DFT results

Calculations on CsGaGe28P4 (F-43m, cubic) (temperature: 300) with Boltzmann equation in r²SCAN yield an average lattice thermal conductivity at 300 K from the Boltzmann transport equation with r2SCAN of 6.11 W/m-K, a κ_lat along the lowest-conductivity axis (T = 300 K, BTE, r²SCAN) of 6.11 W/m-K, a lattice thermal conductivity anisotropy ratio κ_max/κ_min at 300 K (BTE, r2SCAN) of 1.00, a r2SCAN Boltzmann-equation mean phonon linewidth relative to frequency at 300 K of 0.66 % and a r2SCAN BTE coherent share of κ_lat at 300 K of 2.53 %.

With Boltzmann equation in r²SCAN, we obtain for NaCaTi2W2FeCo3As6 (Pm, monoclinic) (temperature: 300) an average lattice thermal conductivity at 300 K from the Boltzmann transport equation with r2SCAN of 8.09 W/m-K, a κ_lat along the lowest-conductivity axis (T = 300 K, r²SCAN) of 2.47 W/m-K, a maximum-to-minimum directional phonon thermal conductivity ratio at 300 K from the r²SCAN functional of 4.6, a mean fractional phonon linewidth ⟨Γ/ω⟩ at T = 300 K from r²SCAN of 0.7 % and a r2SCAN BTE coherent share of κ_lat at 300 K of 2.52 %.

Calculations on BiInSnGeTe6 (R3) (temperature: 300) with Boltzmann equation in r²SCAN+rVV10 yield an average lattice thermal conductivity at 300 K from the Boltzmann transport equation with r2SCAN of 1.46 W/m-K, a κ_lat along the lowest-conductivity axis (T = 300 K, BTE, r²SCAN) of 0.73 W/m-K, a lattice thermal conductivity anisotropy ratio κ_max/κ_min at 300 K (BTE, r2SCAN) of 2.51, a r2SCAN Boltzmann-equation mean phonon linewidth relative to frequency at 300 K of 2.67 % and a r2SCAN BTE coherent share of κ_lat at 300 K of 5.82 %.

With Boltzmann equation in r²SCAN+rVV10, we obtain for Pb7Bi4Te11Se2 (P-1, triclinic) (temperature: 300) an average lattice thermal conductivity at 300 K from the Boltzmann transport equation with r2SCAN of 0.65 W/m-K, a κ_lat along the lowest-conductivity axis (T = 300 K, BTE, r²SCAN) of 0.58 W/m-K, a lattice thermal conductivity anisotropy ratio κ_max/κ_min at 300 K (BTE, r2SCAN) of 1.25, a r2SCAN Boltzmann-equation mean phonon linewidth relative to frequency at 300 K of 5.24 % and a r2SCAN BTE coherent share of κ_lat at 300 K of 36.50 %.

With Boltzmann equation in r²SCAN, we obtain for dilithium metasilicate (Cmc21, orthorhombic) (temperature: 300) an average lattice thermal conductivity at 300 K from the Boltzmann transport equation with r2SCAN of 13.26 W/m-K, a κ_lat along the lowest-conductivity axis (T = 300 K, r²SCAN) of 11.2 W/m-K, a lattice thermal conductivity anisotropy ratio κ_max/κ_min at 300 K (BTE, r2SCAN) of 1.41, a r2SCAN Boltzmann-equation mean phonon linewidth relative to frequency at 300 K of 1.41 % and a r2SCAN BTE coherent share of κ_lat at 300 K of 3.52 %.

With Boltzmann equation in r²SCAN, we obtain for LuCu6Ta7O22 (C2, monoclinic) (temperature: 300) an average lattice thermal conductivity at 300 K from the Boltzmann transport equation with r2SCAN of 2.00 W/m-K, a κ_lat along the lowest-conductivity axis (T = 300 K, BTE, r²SCAN) of 1.63 W/m-K, a lattice thermal conductivity anisotropy ratio κ_max/κ_min at 300 K (BTE, r2SCAN) of 1.34, a r2SCAN Boltzmann-equation mean phonon linewidth relative to frequency at 300 K of 3.10 % and a r2SCAN BTE coherent share of κ_lat at 300 K of 39.40 %.

With Boltzmann equation in r²SCAN+rVV10, we obtain for CsRb2TaTe4 (Pnma, orthorhombic) (temperature: 300) an average lattice thermal conductivity at 300 K from the Boltzmann transport equation with r2SCAN of 0.25 W/m-K, a κ_lat along the lowest-conductivity axis (T = 300 K, BTE, r²SCAN) of 0.23 W/m-K, a lattice thermal conductivity anisotropy ratio κ_max/κ_min at 300 K (BTE, r2SCAN) of 1.12, a mean fractional phonon linewidth ⟨Γ/ω⟩ at T = 300 K from vdW-corrected r²SCAN of 5.7 % and a proportion of κ_lat due to interband phonon tunnelling at 300 K (r2SCAN with vdW interactions) of 39 %.

Calculations on Cd2SeS (I-42d) (temperature: 300, grain: 50) with Boltzmann equation in r²SCAN yield an average lattice thermal conductivity at 300 K from the Boltzmann transport equation with r2SCAN of 7.60 W/m-K, a κ_lat along the lowest-conductivity axis (T = 300 K, BTE, r²SCAN) of 7.59 W/m-K, a lattice thermal conductivity anisotropy ratio κ_max/κ_min at 300 K (BTE, r2SCAN) of 1.00, a r2SCAN Boltzmann-equation mean phonon linewidth relative to frequency at 300 K of 2.23 %, a r2SCAN BTE coherent share of κ_lat at 300 K of 1.71 % and an average lattice thermal conductivity at 300 K for a grain size of 50 nm (r2SCAN) of 2.2 W/m-K.

Calculations on CeHfO4 (P2/c, monoclinic) (temperature: 300) with Boltzmann equation in r²SCAN yield an average lattice thermal conductivity at 300 K from the Boltzmann transport equation with r2SCAN of 4.81 W/m-K, a κ_lat along the lowest-conductivity axis (T = 300 K, r²SCAN) of 4.00 W/m-K, a lattice thermal conductivity anisotropy ratio κ_max/κ_min at 300 K (BTE, r2SCAN) of 1.46, a r2SCAN Boltzmann-equation mean phonon linewidth relative to frequency at 300 K of 2.58 % and a r2SCAN BTE coherent share of κ_lat at 300 K of 8.72 %.

Calculations on CsRbHfMoN4 (P213) (temperature: 300) with Boltzmann equation in r²SCAN yield an average lattice thermal conductivity at 300 K from the Boltzmann transport equation with r2SCAN of 0.83 W/m-K, a κ_lat along the lowest-conductivity axis (T = 300 K, BTE, r²SCAN) of 0.83 W/m-K, a lattice thermal conductivity anisotropy ratio κ_max/κ_min at 300 K (BTE, r2SCAN) of 1.00, a r2SCAN Boltzmann-equation mean phonon linewidth relative to frequency at 300 K of 7.46 % and a r2SCAN BTE coherent share of κ_lat at 300 K of 66.56 %.

Calculations on rock-salt lanthanum monophosphide (temperature: 300) with Boltzmann equation in r²SCAN yield an average lattice thermal conductivity at 300 K from the Boltzmann transport equation with r2SCAN of 13.27 W/m-K, a κ_lat along the lowest-conductivity axis (T = 300 K, BTE, r²SCAN) of 13.27 W/m-K, a lattice thermal conductivity anisotropy ratio κ_max/κ_min at 300 K (BTE, r2SCAN) of 1.00, a r2SCAN Boltzmann-equation mean phonon linewidth relative to frequency at 300 K of 1.40 % and a r2SCAN BTE coherent share of κ_lat at 300 K of 0.00 %.

With Boltzmann equation in r²SCAN, we obtain for Li2WN2 (P63/mmc, hexagonal) (temperature: 300) an average lattice thermal conductivity at 300 K from the Boltzmann transport equation with r2SCAN of 58.40 W/m-K, a κ_lat along the lowest-conductivity axis (T = 300 K, r²SCAN) of 12.97 W/m-K, a maximum-to-minimum directional phonon thermal conductivity ratio at 300 K from the r²SCAN functional of 6.3, a mean fractional phonon linewidth ⟨Γ/ω⟩ at T = 300 K from r²SCAN of 0.4 % and a r2SCAN BTE coherent share of κ_lat at 300 K of 0.21 %.

With Boltzmann equation in r²SCAN, we obtain for ZnWN2 (P63mc, hexagonal) (temperature: 300) (remark: without scattering by electrons) an average lattice thermal conductivity at 300 K from the Boltzmann transport equation with r2SCAN of 24.10 W/m-K, a κ_lat along the lowest-conductivity axis (T = 300 K, r²SCAN) of 12.13 W/m-K and a maximum-to-minimum directional phonon thermal conductivity ratio at 300 K from the r²SCAN functional of 2.5.

Calculations on BaPt2S3 (P41212, tetragonal) (temperature: 300) with Boltzmann equation in r²SCAN yield an average lattice thermal conductivity at 300 K from the Boltzmann transport equation with r2SCAN of 1.45 W/m-K, a κ_lat along the lowest-conductivity axis (T = 300 K, BTE, r²SCAN) of 1.26 W/m-K, a lattice thermal conductivity anisotropy ratio κ_max/κ_min at 300 K (BTE, r2SCAN) of 1.22, a mean fractional phonon linewidth ⟨Γ/ω⟩ at T = 300 K from r²SCAN of 2.9 % and a r2SCAN coherence fraction κC/(κP + κC) at 300 K of 17 %.

Calculations on LiTiPdIn (F-43m, cubic) (temperature: 300) with Boltzmann equation in r²SCAN yield an average lattice thermal conductivity at 300 K from the Boltzmann transport equation with r2SCAN of 8.54 W/m-K, a κ_lat along the lowest-conductivity axis (T = 300 K, BTE, r²SCAN) of 8.54 W/m-K, a lattice thermal conductivity anisotropy ratio κ_max/κ_min at 300 K (BTE, r2SCAN) of 1.00, a r2SCAN Boltzmann-equation mean phonon linewidth relative to frequency at 300 K of 0.80 % and a r2SCAN BTE coherent share of κ_lat at 300 K of 2.23 %.

With Boltzmann equation in r²SCAN, we obtain for GaAlP2 (P3m1, trigonal) (temperature: 300, grain: 20) an average lattice thermal conductivity at 300 K from the Boltzmann transport equation with r2SCAN of 55.48 W/m-K, a κ_lat along the lowest-conductivity axis (T = 300 K, BTE, r²SCAN) of 44.61 W/m-K, a lattice thermal conductivity anisotropy ratio κ_max/κ_min at 300 K (BTE, r2SCAN) of 1.37, a r2SCAN Boltzmann-equation mean phonon linewidth relative to frequency at 300 K of 0.50 %, a r2SCAN BTE coherent share of κ_lat at 300 K of 0.07 % and an average lattice thermal conductivity at 300 K for a grain size of 20 nm (r2SCAN) of 7.5 W/m-K.